DFT results

Zr3BSe2 in No. 194 / r2SCAN / electron-phonon resistivity at 300 K 25.2 μΩ cm
Rb3MgTiBr9 in No. 156 / DD-r2SCANH with spin-orbit coupling / calculated bandgap energy 3.17 eV